1. HfRh3Ge2 (P6_3/mmc): r2SCAN L* (CIELAB colour) 72, a* value 1, CIELAB yellow-blue coordinate b* 0.00, metric chroma C*_ab 1
2. VSb (Pnma): r2SCAN convex hull distance ΔE_hull 10 meV atom⁻¹, E_coh 3.87 eV per atom, theoretical density 6.95 g/cm³, energy of formation including the spin-orbit interaction -0.264 eV per atom
3. YPt4Zn2Al (R-3m): r2SCAN resistivity × MFP, worst axis 17.3 ×10⁻¹⁶ Ω m²
4. Rb3HgNp2O9 (P-3m1): r2SCAN DOS effective mass m_d* of the conduction band 26 m0, N_c at 300 K 3.3e+21 per cm³, energy difference from the first conduction band to the next with the same spin 0.73 eV, opposite-spin CB edge relative to the overall CB minimum 0.05 eV, hole DOS mass m_dh 24 m0, 300 K effective density of valence-band states N_V 3e+21 per cm³
5. Th2Hg3Sn3 (Pmmm): r2SCAN electronic DOS at the Fermi energy 0.55 per eV per atom
6. C12H14O6 (P2_1/c): r2SCAN+rVV10 formation energy from the elements -0.4 eV per atom
7. CsAgPuTe3 (Cmcm): r2SCAN+rVV10 closest Ag–Te contact distance 2.76 Å, closest Pu–Te contact distance 3.06 Å, closest Cs–Te contact distance 3.80 Å
8. Cs2Ca2InCl7 (I4/mmm): r2SCAN+rVV10 convex hull distance ΔE_hull 58 meV atom⁻¹, E_coh 3.84 eV per atom, theoretical density 3.02 g/cm³
9. Hf2Cu2Al (P4/mbm): r2SCAN DOS at E_F with SOC 0.49 per eV per atom, cohesive energy including spin-orbit coupling 5.00 eV per atom
10. Y2NiIr3P4 (P-4m2): r2SCAN reflectivity at 450 nm 40 %, reflectivity at 550 nm 38 %, reflectivity at 633 nm 44 %, reflectivity at 650 nm 45 %
11. C11H11BrO2 (P-1): r2SCAN + SOC valence-band spin splitting Δ_v 0.00 meV, VB spin-splitting coefficient α 0.00 eV Å, conduction-band spin splitting Δ_c 0.00 meV, linear spin-splitting coefficient of the conduction band 0.00 eV Å
12. L21 PrAu2In: r2SCAN (remark: metallic, and in good metals electrons carry most of the heat) B/G ratio 5.40, longitudinal wave speed c_L 3.07 km/s, transverse speed of sound 1.18 km/s, Debye velocity 1.34 km/s, Debye temperature θ_D 141 K, minimum lattice thermal conductivity κ_min 0.38 W/(m K)
13. Li2AuNpO6 (C2/m): r2SCAN computed minimum direct energy gap 0.80 eV, computed electronic band gap E_g with SOC included 0.61 eV
14. Zr3CoIr (C2/m): r2SCAN Co local moment 0.51 Bohr magnetons
15. BaSr2Ag3 (P4/mmm): r2SCAN σ_abs/V for a small spherical nanoparticle in water at λ = 400–700 nm 25 μm²/μm³, σ_abs/V for a small spherical nanoparticle in water at λ = 700–1350 nm 16 μm²/μm³
16. FrBCl4 (Pmn2_1): r2SCAN+rVV10 hole effective mass along the a axis 2.5 m0, hole effective mass along [001] 7.9 m0, hole mass along the b-axis 12 m0